Computed values

With r2SCAN on r2SCAN+rVV10 geometries, we obtain for a surface Mo atom (bonded to 10 Mo, and to 2 C of the adsorbate; 0.1 Å above the adsorbate-free surface's top heavy atom) beside the adsorbed product of the step aniline → NHPh* + H* (aniline dissociates at a bond to H) on bare Mo(110) surface (0.89 nm⁻² coverage) (remark: the product may have lower forms) a Bader effective charge of molybdenum in the ground state of 0.28 e and a Bader atomic charge q(Mo) in the core-hole final state, hole charge counted of -0.18 e.